* In1 N4 Sc3 (I4/mmm, tetragonal), on the lattice of YSc3N4: PBEsol (remark: doubtful) orientationally averaged effective hole mass (harmonic average) 0.512 m_e
* F6 La1 Lu1 (P2/m, monoclinic): LAK (remark: doubtful) orientationally averaged effective hole mass (harmonic average) 5.657 m_e